Simulation summary

| Crystal | Symmetry | Case | Method | Remark | Result |
|---|---|---|---|---|---|
| Ta5N6 | P63/mcm | H trapped at a vacancy of Ta, the lowest of the inequivalent Ta sites, H next to 1 N | DFT (r2SCAN) | the real crystal is probably full of vacancies, unlike this ideal one; rough, from a coarse k-mesh | relaxation volume ΔV$_{rel}$ -2.4 Å³ |
| Ta(NtBu)(NEt2)3 adsorbed on Si(111), with one Cl on each top Si atom | - | coverage 0.65 per nm², intact | RPBE-D3//r2SCAN+rVV10 | not checked against measurements; the gap nearly closes, so it's sensitive to the cell and method | adsorption energy E$_{ads}$ (negative = exothermic) -0.73 eV |